With r²SCAN, we obtain for Ge8 Pb1 Si3 (P3m1, No. 156) (at 1 GPa) a ΔV/V of -1.396 %.
Calculations on Co1 Ga1 Pt1 Ti1 (I-4m2, No. 119) (at 2 GPa) with r²SCAN yield a ΔV/V of -0.936 %.
With r²SCAN, we obtain for silver aluminum telluride (AgAlTe2) (I-42d, No. 122) (at 2 GPa) a ΔV/V of -3.760 %.
With r²SCAN, we obtain for Ge1 Mg1 V1 (P4/nmm, No. 129) (at 6 GPa) a ΔV/V of -5.306 %.
Calculations on tetragonal diiron boride (at 16 GPa) with r²SCAN yield a ΔV/V of -5.787 %.
Calculations on Cd1 Mg5 O8 Zn2 (P4/mmm, No. 123) (at 5 GPa) with HSE06 yield a ΔV/V of -2.810 %.
With r²SCAN, we obtain for magnesium telluride (MgTe) (P4_2/mnm, No. 136) (at 1.5 GPa) a ΔV/V of -4.223 %.
Calculations on Fe2 Mn1 Ti3 (P4/mmm, No. 123) (at 4 GPa) with r²SCAN yield a ΔV/V of -2.168 %.